Calculated properties

compound & symmetry & system & theory & remark & result \\
\hline
α-aluminum(III) oxide & - & La–Zr complex (LaAl–ZrAl), charge 0, spin 1/2, about C3 symmetry, nucleus: La with 9 O at 2.15 to 2.95 Å, part of the defect, 3.04 Å from the atom with the most spin & DD-PBE0 on HSE06 geometries & hardly checked against measurements for such a metal; the isotropic part lacks core polarization & ¹³⁹La isotropic hyperfine coupling constant 0.92 MHz; anisotropic ¹³⁹La hyperfine coupling constant b (A∥ = a + 2b) 3.40 MHz \\
hydroxyl-terminated monoclinic HfO2(-111) with 2.3 terminal and 2.3 bridged OH per nm² & - & band of the antisymmetric Si-Cl stretch of Cl bonded to Hf and Si (mixed with the antisymmetric Hf-O stretch of O bonded to three Hf and Si; one mode per cell) at the reacting site after the step O-H* + Si2Cl6 → O-Si(SiCl3)Cl2* + HCl (SiCl3 = trichlorosilyl), 1.3 nm² per periodic cell & r²SCAN+rVV10 & such values missed their lab check in r2SCAN+rVV10; the product may have lower forms & band position (harmonic approximation) 392 cm⁻¹; harmonic vibrational frequency upon H-to-D isotopic substitution 392 cm⁻¹ \\
O2 on GaAs(110) with every top Ga capped by one OH and every top As capped by one H & - & molecular adsorbate, areal density 0.74 nm⁻² & RPBE-D3//r²SCAN+rVV10 & not checked against measurements; the surface is metastable, as it has a lower form; a bond of the surface opens & adsorbate binding energy E_b (more negative = stronger binding) -0.16 eV \\
surface reaction AlCl(a) → Al(a) + Cl(a) over Al/Rh-terminated RhAl(110) precovered by P at 7.9 per nm² & - & slab cell with a surface area of 1.01 nm² & harmonic transition-state theory on RPBE//rev-vdW-DF2 & the layer has a lower arrangement that the search missed; the barrier may be too high, as the path starts above the reactants' lowest state; the surface itself rearranges; counts from the reactant's rearranged layer; the top may be too high, as its layer is in a higher form than the reactant's; the search may have missed a lower arrangement of the layer & log₁₀ of the surface reaction probability per collision from the gas phase at 300 °C -9.2 \\
Mo(acac)3 adsorbed on Mo(110) precovered with 6.8 NH per nm² & - & 1.75 nm² cell, acac: acetylacetonate & rev-vdW-DF2 & - & shortest adsorbate-surface Mo-Mo bond length 2.56 Å; nearest surface Mo distance from adsorbate C 2.23 Å; nearest surface Mo distance from adsorbate O 2.05 Å; longest intra-adsorbate C-C bond length 1.53 Å; longest molybdenum-oxygen bond length in the adsorbate 2.21 Å; longest carbon-oxygen bond length in the adsorbate 1.47 Å \\
MnP-type NiSi (101) twin boundary with Ti in place of Si & - & solute coverage of 1.98 nm⁻² & r²SCAN + Landauer transport & this method missed its lab check on pure metals' clean boundaries; a lower structure may exist; may not be converged & segregation-induced change in GB specific resistance 0.45 fΩ m²; RA product 2.13 fΩ m²; average reflection probability R 57.1 %; Landauer conductance per unit area 0.2684 ×10¹⁵ S/m² \\
bare (10-10) surface of GaN & - & ordered monolayer of the amine C18H39N (R-NH2 → RNH2*, R = octadecyl), 1-molecule cell, 3.04 molecules/nm² & r²SCAN+rVV10 on rev-vdW-DF2 geometries & not checked against measurements; protons moved, so the layer isn't quite the equation's product & energy of reaction per attached molecule starting from the unfunctionalised substrate and the gas (negative if downhill) -3.62 eV \\
O_i near SiO2/4H-SiC on the polar (0001) and (0001̄) faces (model 3) & - & 0.7 Å into the amorphous SiO2 from interface 1, the Si face, (0001), of 4H-SiC against SiO2, bonded to 1 C + 1 Si at charge +2, bonded to 2 Si at charge -2 & HSE & one site in one model; one charge is only metastable; a charge may be bound only by the small cell; this method missed its lab check; includes rebonding & optical charge-transition level from charge -2 to -1, relative to the 4H-SiC VBM 1.73 eV; relaxation energy after the vertical transition from charge -2 to -1 1.99 eV; ΔQ = (Σ m_i ΔR_i²)^½ between charge states -1 and -2 6.5 amu^½ Å \\
entrance-channel complex of the gas-phase WH3(O)Cl + BH3 → WH4(O) + BH2Cl exchange reaction & - & singlet spin state & ωB97X-D3(BJ) (ωB97X-V for some structures) & - & molar entropy at 298 K and 1 bar referenced to the isolated reactants -148.0 J/(mol K) \\
titanium diboride & P6/mmm, #191 & Y replacing Ti (YTi) & PBEsol on r²SCAN geometries & not checked against measurements; may not be converged with the cell's size & heat of solution of yttrium (references: bulk Y and bulk Ti) 2.84 eV \\
reaction Al(CH3CH(CH2)CH3)2(hfac)* → Al(CH3CH(CH2)CH3)2* + hfac* on Al/Cu-terminated θ-CuAl2(101) & - & hfac: hexafluoroacetylacetonate & harmonic transition-state theory on optB88-vdW//rev-vdW-DF2 & the same calculation in rev-vdW-DF2 missed its lab check on barriers; the surface itself rearranges; DFT didn't follow the whole path & 200 °C forward rate constant, log10(k/s⁻¹) 3.2; 300 °C forward rate constant, log10(k/s⁻¹) 5.2; 400 °C forward rate constant, log10(k/s⁻¹) 6.6; log10 of the reverse rate constant in s⁻¹ at 300 °C, per site at unit coverages 7.9; log₁₀ of the surface reaction probability per collision from the gas phase at 300 °C 0.0 \\
3C-carborundum & F-43m, #216 & Y replacing Si (YSi), net charge -1 e & HSE06 (partly with r²SCAN force constants) + T-matrix & not checked against measurements; the defect's scattering is probably a little low; a charged defect's resonance can depend on the cell's size; from a small supercell, whose images affect the defect strongly & ν_res, lowest resonant scattering frequency of phonons, sharp or broad, from phase shifts 4.1 THz \\
gaseous SiMe3(CH2tBu) & - & name: trimethyl(neopentyl)silane & binary-encounter-Bethe (BEB) theory on Hartree-Fock orbitals with an ωB97M-V threshold & this method missed its lab check & maximum of the total ionization cross section σ_ion(E) for electron collisions 25.1 Å² \\
H/InN(0001), with the reaction site excluded from the H coverage & - & reaction Ga(C2H5)3(g) + NH2* → NH(Ga(C2H5)2)* + C2H6(g) (exchange with a surface group; the two bonds swap partners) at a surface In atom, H adatoms at 0.75 per surface atom, one of them on an adjacent In, 1.30 nm² cell & r²SCAN+rVV10 & the surface rearranged as it relaxed & zero-point vibrational energy (ZPVE) correction to the reaction energy between separated reactants and separated products -0.05 eV \\
oxygen vacancy near the Al2SiO5/GaN(0001) interface & - & 3.0 Å on the Al2SiO5 side of interface 1 (Ga-face GaN(0001)/a-Al2SiO5), 1 Al + 1 Si coordinated site & HSE & one site in one model; includes a wider rearrangement of the stack; not converged with the cell's size; a lower structure may be missing; this method missed its lab check & effective U for charge state +1 -1.59 eV \\
SiH3SiH2SiH2–H bond-breaking step Si3H8* → SiH3SiH2SiH2* + H* on Si-terminated CoSi2(111) with 3.4 acac nm⁻² preadsorbed & - & 1.49 nm² cell, acac: acetylacetonate & RPBE//rev-vdW-DF2 & the layer has a lower arrangement that the search missed & TS energy vs. gas-phase reactant 2.74 eV \\
2H-tungsten(IV) selenide & P6_3/mmc, #194 & Cl–P complex (ClSe–PSe), 2H polytype, lattice parameters from experiment, C3v defect in the 0 charge state & HSE & - & average distance between the defect P atom and 3 neighboring W atoms 2.429 Å; average distance between the defect Cl atom and 3 neighboring W atoms 2.450 Å \\
an extra N atom in amorphous W2C & - & mean over cells, without zero-point energy & PBEsol on rescaled r²SCAN geometries & not checked against measurements; the chain of hops may not join up in DFT; for H in metallic glasses such barriers are mostly above the measured ones; a learned potential made the glass & energy barrier to permeation per permeating atom measured from gas-phase N2 1.20 eV \\
zircon (ZrSiO4) & - & La replacing Zr (LaZr), charge 0, spin 1/2, about C1 symmetry, nucleus: La with 8 O at 2.32 to 2.48 Å, part of the defect, 4.87 Å from the atom with the most spin & r²SCAN on HSE06 geometries & the defect's images may have set the spin's place; the isotropic part lacks core polarization & ¹³⁹La isotropic hyperfine coupling constant 16.5 MHz; anisotropic ¹³⁹La hyperfine coupling constant b (A∥ = a + 2b) 11.7 MHz \\
InGaZnO4 & - & recoiling O atom, layered, Ga/Zn-ordered structure, axes b < a < c, bonded to 3 In and 1 Zn, 182-atom cell at 0 K, kicked along [0.54 -0.85 1], 38° from pointing at a bonded neighbour, on a line that passes 0.7 Å from the O atom 4.7 Å ahead & r²SCAN molecular dynamics & may be off, as a trajectory didn't conserve energy well & largest single-atom E_kin excluding the struck atom, following a recoil of 18.8 eV 1.4 eV \\
hafnium zirconate & Pc, #7 & Si–vacancy complex (SiHf–VO), polar ortho. phase, Hf and Zr (001) planes stacked alternately, O site of coordination number 3, net charge +2, C1 defect symmetry & PBEsol at r²SCAN's lattice & - & average distance between the defect Si atom and 4 neighboring O atoms 1.697 Å \\
In-Ga-Zn oxide (amorphous, 2:3:1 metal atomic ratio) & - & O atom (bonded to 2 In and 1 Zn; 3.01 Å from the defect) at an O vacancy holding one H (charge +1; as H on metal; the missing O was bonded to 1 In, 2 Ga and 1 Zn; nearest metals Ga at 1.8 Å, Zn at 2.2 Å, In at 2.4 Å, Ga at 3.1 Å and Zn at 3.5 Å) & r²SCAN & such values missed their lab check; a learned potential made the glass; includes a lasting rearrangement of the glass & ¹⁷O quadrupolar coupling constant C_Q 5.25 MHz; EFG asymmetry parameter η 0.51 \\
Si-O bond-breaking step in the wet etch of Si(CH3)2(OH)-OSi(OH)3 (low-k organosilicate glass cluster model) by aqueous F⁻ with NH4⁺ & - & 3 additional explicit water molecules, 1 M preassociated etchant, associative pathway & ωB97M-V/C-PCM//B3LYP-D4 & this method missed its lab check & maximum Gibbs energy rise from the reactants or any minimum to a later transition state at 25 °C 67.0 kJ/mol; common logarithm of the transition-state theory (TST) rate per bond per second with 1 molar pre-associated etchant at 25 °C 1.1 \\
ScAl & Pm-3m & Ta on Al's site & optB86b-vdW on r²SCAN geometries & not checked against measurements & heat of solution of tantalum (references: bulk Ta and bulk Al) 0.64 eV \\